DFT results

| Crystal | Space group | Method | Result |
|---|---|---|---|
| CoFeSrP2 | I-4m2 | HSE06 hybrid DFT | stiffness matrix element C33 120.8 GPa; stiffness matrix element C44 52.61 GPa; Poisson's ratio (Voigt–Reuss–Hill average) 0.222; longitudinal sound velocity vl (polycrystalline) 6.016 km s⁻¹; transverse wave speed cT in a polycrystalline solid 3.597 km s⁻¹; θD from the mean sound velocity 470.1 K |
| Ti4CuInN2 | P-6m2 | GGA-PBEsol | stiffness matrix element C33 270.5 GPa; stiffness matrix element C44 38.06 GPa; Poisson's ratio (Voigt–Reuss–Hill average) 0.318; longitudinal sound velocity vl (polycrystalline) 6.258 km s⁻¹; transverse wave speed cT in a polycrystalline solid 3.233 km s⁻¹; θD from the mean sound velocity 457.4 K |
| V3Pd2 | I4/mmm | GGA-PBEsol | stiffness matrix element C33 246.2 GPa; stiffness matrix element C44 77.09 GPa; directionally averaged bare plasma frequency 4.566 eV; ωp (basal plane) 5.052 eV; c-axis Drude plasma frequency 3.391 eV; product of resistivity and electron mean free path, averaged over directions 9.492 10⁻¹⁶ Ω m² |
| Al2LaSrSi2 | P-3m1 | HSE06 hybrid DFT | stiffness matrix element C33 82.51 GPa; stiffness matrix element C44 51.42 GPa; Poisson's ratio (Voigt–Reuss–Hill average) 0.192; longitudinal sound velocity vl (polycrystalline) 5.871 km s⁻¹; transverse wave speed cT in a polycrystalline solid 3.627 km s⁻¹; θD from the mean sound velocity 414.2 K |
| Y4CS3 | I4/mmm | GGA-PBEsol | stiffness matrix element C33 238.3 GPa; stiffness matrix element C44 49.66 GPa; Poisson's ratio (Voigt–Reuss–Hill average) 0.228; longitudinal sound velocity vl (polycrystalline) 6.341 km s⁻¹; transverse wave speed cT in a polycrystalline solid 3.765 km s⁻¹; θD from the mean sound velocity 461.6 K |
| Zn2GaLa2Ge | P-6m2 | GGA-PBEsol | stiffness matrix element C33 82.00 GPa; stiffness matrix element C44 48.77 GPa; directionally averaged bare plasma frequency 3.245 eV; ωp (basal plane) 3.687 eV; c-axis Drude plasma frequency 2.099 eV; product of resistivity and electron mean free path, averaged over directions 14.62 10⁻¹⁶ Ω m² |
| CaAl2S4 | I422 | SG4 | stiffness matrix element C33 148.2 GPa; stiffness matrix element C44 26.96 GPa; Poisson's ratio (Voigt–Reuss–Hill average) 0.247; longitudinal sound velocity vl (polycrystalline) 5.615 km s⁻¹; transverse wave speed cT in a polycrystalline solid 3.254 km s⁻¹; θD from the mean sound velocity 389.6 K |
| CuNiTiSi2 | I-4m2 | HSE06 hybrid DFT | stiffness matrix element C33 293.6 GPa; stiffness matrix element C44 80.71 GPa; Poisson's ratio (Voigt–Reuss–Hill average) 0.319; longitudinal sound velocity vl (polycrystalline) 6.709 km s⁻¹; transverse wave speed cT in a polycrystalline solid 3.462 km s⁻¹; θD from the mean sound velocity 490.8 K |
| VNi2Si3 | P-4m2 | GGA-PBEsol | stiffness matrix element C33 269.5 GPa; stiffness matrix element C44 66.17 GPa; Poisson's ratio (Voigt–Reuss–Hill average) 0.318; longitudinal sound velocity vl (polycrystalline) 7.071 km s⁻¹; transverse wave speed cT in a polycrystalline solid 3.651 km s⁻¹; θD from the mean sound velocity 515.7 K |
| ScRb3Cl6 | R-3 | GGA-PBEsol | stiffness matrix element C33 19.20 GPa; stiffness matrix element C44 4.81 GPa; highest zone-center phonon frequency of the computed cell 284.5 cm-1; Poisson's ratio (Voigt–Reuss–Hill average) 0.360; longitudinal sound velocity vl (polycrystalline) 2.876 km s⁻¹; transverse wave speed cT in a polycrystalline solid 1.344 km s⁻¹ |
| NiNbAs | P-62m | GGA-PBEsol | stiffness matrix element C33 253.9 GPa; stiffness matrix element C44 96.30 GPa; Poisson's ratio (Voigt–Reuss–Hill average) 0.336; longitudinal sound velocity vl (polycrystalline) 5.835 km s⁻¹; transverse wave speed cT in a polycrystalline solid 2.900 km s⁻¹; θD from the mean sound velocity 402.8 K |
| AlRh6Mo | P4/mmm | GGA-PBEsol | stiffness matrix element C33 423.2 GPa; stiffness matrix element C44 201.3 GPa; Poisson's ratio (Voigt–Reuss–Hill average) 0.271; longitudinal sound velocity vl (polycrystalline) 6.466 km s⁻¹; transverse wave speed cT in a polycrystalline solid 3.622 km s⁻¹; θD from the mean sound velocity 502.3 K |
| RhZr4Ge | I422 | HSE06 hybrid DFT | stiffness matrix element C33 158.5 GPa; stiffness matrix element C44 40.30 GPa; Poisson's ratio (Voigt–Reuss–Hill average) 0.385; longitudinal sound velocity vl (polycrystalline) 4.817 km s⁻¹; transverse wave speed cT in a polycrystalline solid 2.082 km s⁻¹; θD from the mean sound velocity 259.4 K |
| potassium antimonide | P6_3/mmc | GGA-PBEsol | stiffness matrix element C33 28.93 GPa; stiffness matrix element C44 4.93 GPa; Poisson's ratio (Voigt–Reuss–Hill average) 0.277; longitudinal sound velocity vl (polycrystalline) 3.054 km s⁻¹; transverse wave speed cT in a polycrystalline solid 1.697 km s⁻¹; θD from the mean sound velocity 162.0 K |
| LiCaAs | I4/mmm | GGA-PBEsol | stiffness matrix element C33 95.56 GPa; stiffness matrix element C44 17.73 GPa; Poisson's ratio (Voigt–Reuss–Hill average) 0.247; longitudinal sound velocity vl (polycrystalline) 5.007 km s⁻¹; transverse wave speed cT in a polycrystalline solid 2.903 km s⁻¹; θD from the mean sound velocity 346.5 K |
| Al2PdSe4 | P-42m | GGA-PBEsol | stiffness matrix element C33 61.63 GPa; stiffness matrix element C44 5.06 GPa; Poisson's ratio (Voigt–Reuss–Hill average) 0.409 |
| Cu2YCaGe2 | P-3m1 | HSE06 hybrid DFT | stiffness matrix element C33 74.44 GPa; stiffness matrix element C44 44.52 GPa; Poisson's ratio (Voigt–Reuss–Hill average) 0.229; longitudinal sound velocity vl (polycrystalline) 4.827 km s⁻¹; transverse wave speed cT in a polycrystalline solid 2.863 km s⁻¹; θD from the mean sound velocity 348.9 K |
| LaPt2Al3 | P6/mmm | GGA-PBEsol | stiffness matrix element C33 247.1 GPa; stiffness matrix element C44 60.84 GPa; directionally averaged bare plasma frequency 5.656 eV; ωp (basal plane) 5.499 eV; c-axis Drude plasma frequency 5.957 eV; product of resistivity and electron mean free path, averaged over directions 11.01 10⁻¹⁶ Ω m² |
| LaCu2In3 | P6/mmm | GGA-PBEsol | stiffness matrix element C33 146.9 GPa; stiffness matrix element C44 50.13 GPa; Poisson's ratio (Voigt–Reuss–Hill average) 0.275; longitudinal sound velocity vl (polycrystalline) 4.125 km s⁻¹; transverse wave speed cT in a polycrystalline solid 2.297 km s⁻¹; θD from the mean sound velocity 276.9 K |
| GaBP2 | P3m1 | GGA-PBEsol | stiffness matrix element C33 310.4 GPa; stiffness matrix element C44 66.40 GPa; Poisson's ratio (Voigt–Reuss–Hill average) 0.205; empirically predicted hardness HV 12.35 GPa; longitudinal sound velocity vl (polycrystalline) 7.617 km s⁻¹; transverse wave speed cT in a polycrystalline solid 4.638 km s⁻¹ |
| AgKSiF6 | P312 | GGA-PBEsol | stiffness matrix element C33 22.69 GPa; stiffness matrix element C44 9.23 GPa; Poisson's ratio (Voigt–Reuss–Hill average) 0.344; longitudinal sound velocity vl (polycrystalline) 3.380 km s⁻¹; transverse wave speed cT in a polycrystalline solid 1.649 km s⁻¹; θD from the mean sound velocity 218.5 K |
| Al5TiRh4 | P4/mmm | GGA-PBEsol | stiffness matrix element C33 226.2 GPa; stiffness matrix element C44 121.5 GPa; Poisson's ratio (Voigt–Reuss–Hill average) 0.275; longitudinal sound velocity vl (polycrystalline) 6.536 km s⁻¹; transverse wave speed cT in a polycrystalline solid 3.639 km s⁻¹; θD from the mean sound velocity 504.4 K |
| InAgNi2 | P4/mmm | GGA-PBEsol | stiffness matrix element C33 185.6 GPa; stiffness matrix element C44 96.79 GPa; Poisson's ratio (Voigt–Reuss–Hill average) 0.324; longitudinal sound velocity vl (polycrystalline) 4.836 km s⁻¹; transverse wave speed cT in a polycrystalline solid 2.465 km s⁻¹; θD from the mean sound velocity 340.8 K |
| ZnLiRbSe2 | I-4m2 | GGA-PBEsol | stiffness matrix element C33 44.06 GPa; stiffness matrix element C44 14.19 GPa; Poisson's ratio (Voigt–Reuss–Hill average) 0.241; longitudinal sound velocity vl (polycrystalline) 3.451 km s⁻¹; transverse wave speed cT in a polycrystalline solid 2.016 km s⁻¹; θD from the mean sound velocity 232.4 K |
| Sn3Ni2 | P-3m1 | GGA-PBEsol | stiffness matrix element C33 90.16 GPa; stiffness matrix element C44 15.75 GPa; directionally averaged bare plasma frequency 6.496 eV; ωp (basal plane) 6.335 eV; c-axis Drude plasma frequency 6.806 eV; product of resistivity and electron mean free path, averaged over directions 9.264 10⁻¹⁶ Ω m² |
| InZn3LaSr | P3m1 | r2SCAN meta-GGA | stiffness matrix element C33 56.49 GPa; stiffness matrix element C44 19.33 GPa; Poisson's ratio (Voigt–Reuss–Hill average) 0.266; longitudinal sound velocity vl (polycrystalline) 3.673 km s⁻¹; transverse wave speed cT in a polycrystalline solid 2.073 km s⁻¹; θD from the mean sound velocity 232.9 K |
| ordered Mg0.5Zn1.5Ni | P6/mmm | HISS | stiffness matrix element C33 219.8 GPa; stiffness matrix element C44 49.25 GPa; Poisson's ratio (Voigt–Reuss–Hill average) 0.309; longitudinal sound velocity vl (polycrystalline) 5.057 km s⁻¹; transverse wave speed cT in a polycrystalline solid 2.661 km s⁻¹; θD from the mean sound velocity 364.6 K |
| Ag3Mg2Ca | P4/mmm | HSE06 hybrid DFT | stiffness matrix element C33 72.46 GPa; stiffness matrix element C44 32.36 GPa; Poisson's ratio (Voigt–Reuss–Hill average) 0.314; longitudinal sound velocity vl (polycrystalline) 3.836 km s⁻¹; transverse wave speed cT in a polycrystalline solid 1.997 km s⁻¹; θD from the mean sound velocity 241.5 K |
| Ga7AsSb6 | R3m | GGA-PBEsol | stiffness matrix element C33 108.3 GPa; stiffness matrix element C44 28.64 GPa; Poisson's ratio (Voigt–Reuss–Hill average) 0.252; empirically predicted hardness HV 4.795 GPa; longitudinal sound velocity vl (polycrystalline) 4.160 km s⁻¹; transverse wave speed cT in a polycrystalline solid 2.394 km s⁻¹ |
| CuAgF6 | P312 | HSE06 hybrid DFT | stiffness matrix element C33 136.2 GPa; stiffness matrix element C44 65.19 GPa; maximum local spin moment 1.250 μ_B; Poisson's ratio (Voigt–Reuss–Hill average) 0.267; longitudinal sound velocity vl (polycrystalline) 5.106 km s⁻¹; transverse wave speed cT in a polycrystalline solid 2.877 km s⁻¹ |
| InCuGe2O6 | R3 | GGA-PBEsol | stiffness matrix element C33 232.8 GPa; stiffness matrix element C44 74.90 GPa; Poisson's ratio (Voigt–Reuss–Hill average) 0.282; longitudinal sound velocity vl (polycrystalline) 6.452 km s⁻¹; transverse wave speed cT in a polycrystalline solid 3.556 km s⁻¹; θD from the mean sound velocity 544.2 K |
| ReTaS2Se2 | P3m1 | optB88-vdW | stiffness matrix element C33 60.91 GPa; stiffness matrix element C44 10.50 GPa; Poisson's ratio (Voigt–Reuss–Hill average) 0.312 |